{"formula": "O vacancy with 2 F atoms added near the interface between Al2O3 and cation-terminated In0.5Ga0.5As(001)", "case": "0.1 Å into In0.5Ga0.5As from interface 1 (cation-terminated top (001) face of In0.5Ga0.5As, in contact with Al2O3)", "xc": "r²SCAN", "remark": "one site in one model; not checked against measurements", "energy required to remove 2 F as free atoms, with the charge staying at -2 [eV]": 11.53}
{"formula": "RuAl", "sg": "No. 221", "case": "I trapped at a vacancy of Ru, I with 7 Ru and 7 Al neighbors, one Al leaving its site to form the antisite Al_Ru, incl. vacancy formation, μ_I from HI consumed and H2 released, μ_Ru from pure Ru", "xc": "RPBE on rescaled r²SCAN geometries", "remark": "not checked against measurements", "dissolution energy neglecting zero-point vibrations [eV]": 4.21, "ΔE_sol (with r2SCAN ZPE correction) [eV]": 4.24}
{"formula": "bare NiSi (010) substrate (Pnma axes, b < a, c)", "case": "C atom (in C6H18N3Sn; bonded to 3 H and N; one of 6 alike) of reacted Sn(NMe2)4 (split into C6H18N3Sn (on Ni and Si) and C2H6N (on Si)), adsorbate coverage of 0.44 per nm²", "xc": "PBEsol ΔSCF on r²SCAN+rVV10 geometries", "remark": "not checked against measurements; the thin slab distorts; the surface is metastable, as it has a lower form; other products may be lower", "vacuum-referenced C 1s binding-energy shift (using the adsorbate-free surface work function) relative to C bonded to 3 H and N in gaseous Sn(NMe2)4 [eV]": -0.67}
{"formula": "InP", "case": "Os incorporated on the In sublattice, total magnetic moment 0 μB for q = +1 and 1 μB for q = 0", "xc": "HISS", "remark": "this method missed its lab check", "E(+/0) - E_VBM [eV]": 1.11, "donor ionization energy (+/0) [eV]": 0.62}
{"formula": "(101) surface of α-cristobalite SiO2 with a single-silanol density of 4.9 nm⁻²", "case": "surface O atom (bonded to H and Si, and to V of the adsorbate; donating an H bond to O; 0.1 Å below the adsorbate-free surface's top heavy atom) beside the adsorbed product of the step O-H* + VCl4 → O-VCl3* + HCl, adsorbate coverage of 0.61 per nm²", "xc": "r²SCAN ΔSCF on r²SCAN+rVV10 geometries", "remark": "its lab check passed, but had no case like this; the product may have lower forms", "O 1s binding energy (referenced to the vacuum level of the adsorbate-free surface, calibrated to one measured line) [eV]": 538.99, "O 1s binding energy shift relative to the substrate peak [eV]": 1.02, "O 1s CLS in the initial-state approximation, relative to the substrate peak [eV]": 0.97, "final-state component of the O 1s CLS (referenced to the substrate line) [eV]": 0.05}
{"formula": "GaN", "case": "P–F defect pair (P_N–F_i), net magnetization 0 μB (q = +3), 1 μB (q = +2), metastable geometry for q = +2", "xc": "HSE06", "remark": "it has rearranged away from the named sites; one charge is never the lowest (negative U); from an extrapolated curve; such values missed their lab check", "energy released on relaxing charge state +2 from the equilibrium geometry of charge state +3 to its own [eV]": 0.88, "Huang–Rhys factor in charge state +2, starting from the geometry of charge state +3": 32}
{"formula": "polar orthorhombic (Pca21) ZrO2 with Sr on 3.12% of the cation sites and Nb on 6.25% of the cation sites", "case": "stress-free, one quasi-random Zr29Nb2SrO64 cell, uniform polarization reversal with the polar and spacer layers swapping roles", "xc": "r²SCAN+rVV10", "remark": "this method missed its lab check; real films switch at far lower fields", "intrinsic E_c from the steepest slope of the path (forward) [MV/cm]": 8.9, "ideal coercive field from the steepest point of the switching energy profile, backward [MV/cm]": 8.7}
{"formula": "amorphous In-Ga oxide (In:Ga = 2:1)", "case": "In atom (with a share of the trapped electrons; neighbours O at 2.14, 2.19, 2.30, 2.31 and 2.33 Å; nearest metal Ga at 2.73 Å; 1.95 Å from the defect) at an O vacancy holding one H (charge -1; as H on metal; the missing O was bonded to 2 In and 1 Ga; nearest metals Ga at 1.6 Å, In at 1.9 Å, In at 2.4 Å, In at 3.1 Å and Ga at 3.1 Å)", "xc": "HSE06 ΔSCF on r²SCAN geometries", "remark": "not checked against measurements; a learned potential made the glass; metals trap two of the electrons, and in HSE06 such forms are almost never as stable as charge +1; without the cell's charged background, about 0.2 eV higher per unit of positive charge", "In 3d BE shift vs. mean In BE of the defect-free film [eV]": -0.39}
{"formula": "Si", "case": "Ga–Ni defect pair (Ga_Si–Ni_i), charge 0, spin 1/2, about Cs symmetry, nucleus: Si with 4 Si at 2.34 to 2.36 Å, 4.51 Å from the atom with the most spin, mean of 2 alike", "xc": "r²SCAN on HSE06 geometries", "remark": "the isotropic part lacks core polarization", "²⁹Si isotropic hyperfine coupling constant [MHz]": -14.2, "anisotropic part b of the silicon-29 hyperfine interaction (where A∥ = a + 2b) [MHz]": -3.44}
{"formula": "ZrC", "sg": "No. 225", "case": "Os incorporated on the C sublattice", "xc": "PBEsol on r²SCAN geometries", "remark": "not checked against measurements", "heat of solution of osmium (references: bulk Os, diamond-phase carbon) [eV]": 7.35}
{"formula": "amorphous oxide of Ga and Zn in the atomic ratio 1:2", "case": "Zn atom (bonded to 4 O; 3.74 Å from the defect) at an O vacancy holding one H (charge +1; as H on metal; the missing O was bonded to 2 Ga and 1 Zn; nearest metals Zn at 1.9 Å, Ga at 2.0 Å, Ga at 2.4 Å, Zn at 3.2 Å and Ga at 3.3 Å)", "xc": "r²SCAN", "remark": "not checked against measurements; a learned potential made the glass; without the cell's charged background, about 0.2 eV higher per unit of positive charge; with the core hole its sign may differ", "initial-state Zn 1s core-level binding energy shift relative to the Zn average in the defect-free film [eV]": 0.36, "initial-state Zn 1s core-level binding energy shift relative to the same atom in the defect-free structure [eV]": -0.09}
{"formula": "AlN", "case": "Sb incorporated on the N sublattice, total magnetic moment 1 μB for q = +1 and 0 μB for q = 0", "xc": "HSE06", "configuration coordinate displacement ΔQ for the +1/0 transition [amu^½ Å]": 1.52, "maximum ionic displacement between the +1 and 0 charge states [Å]": 0.19}